{"compound": "Na3AlTe3", "space_group": "Cmce", "method": "HSE06", "theoretical band gap [eV]": 3.21}
{"compound": "Rb2MgZn2Si2H12", "space_group": "R-3m", "method": "DD-RSH-CAM with spin-orbit coupling", "theoretical band gap [eV]": 5.65}